According to hybrid DFT (HSE06), the (100) face of kullerudite (nickel diselenide) (slab thickness = 4.8 Å) (remark: doubtful: it includes the strain energy of another functional's geometry) has a surface formation energy of 0.66 J/m2.
At the DFT-PBEsol level, the (10-10) surface of UOs2 [P63/mmc] (4.7 Å film) shows a surface formation energy of 2.82 J/m2.